DFT results

Calculations on the (0 0 1) surface plane of NaCl-type NaBr (9.1 Å slab) with r2SCAN (remark: doubtful: it includes the strain energy of another functional's geometry) yield a surface energy σ of 0.17 J m⁻². As measured, the (001) surface of NaBr (Fm-3m) has a surface energy of 0.178 J/m² ((001) face, extrapolated to 0 K, cleavage or contact angle).
Calculations on the (1 1 0) surface plane of BN (space group F-43m) (8.9 Å slab) with RPBE (remark: doubtful: it includes the strain energy of another functional's geometry) yield a surface energy σ of 2.52 J m⁻².
With PBE, we obtain for the (10-10) surface plane of PdNi (space group P-3m1) (4.7 Å slab) a surface energy σ of 1.42 J m⁻².
Calculations on the (1 1 0) surface plane of tetragonal SiS2 (9.5 Å slab) with MACE-MPA-0 (machine-learned potential) yield a surface energy σ of 0.47 J m⁻².
Calculations on the (1 1 0) surface plane of PtSc2Li (space group Fm-3m) (6.9 Å slab) with LDA (remark: doubtful: it includes the strain energy of another functional's geometry) yield a surface energy σ of 1.46 J m⁻².
Calculations on the (0 1 0) surface plane of Al5P3As2 (space group Imm2) (9.8 Å slab) with LDA (remark: doubtful: it includes the strain energy of another functional's geometry) yield a surface energy σ of 0.96 J m⁻².
With PET-OMAD-S (machine-learned potential), we obtain for the (0 1 0) surface plane of Bi2Pb2Te5 (space group Cm) (6.3 Å slab) a surface energy σ of 0.12 J m⁻².
Calculations on the (010) surface of Lu2YN3 (space group Immm) (4.8 Å film) with PBEsol (remark: doubtful: it includes the strain energy of another functional's geometry) yield a surface energy σ of 1.34 J m⁻².
With PBEsol, we obtain for the (10-10) surface of wurtzite CdS (space group P63mc) (10.7 Å film) a surface energy σ of 0.39 J m⁻².
With PET-OMAD-S (machine-learned potential), we obtain for the (0 1 0) surface plane of ZnPbS2 (space group Cm) (3.7 Å slab) a surface energy σ of 0.09 J m⁻².
Calculations on the (1 0 0) surface plane of RuWO4 (space group Cmmm) (13.6 Å slab) with PET-MAD-S 1.6 (machine-learned potential) yield a surface energy σ of 1.51 J m⁻².
With PET-OMat-S (machine-learned potential), we obtain for the (0 1 0) surface plane of MoWTa2Si8 (space group Cmm2) (12.0 Å slab) a surface energy σ of 2.04 J m⁻².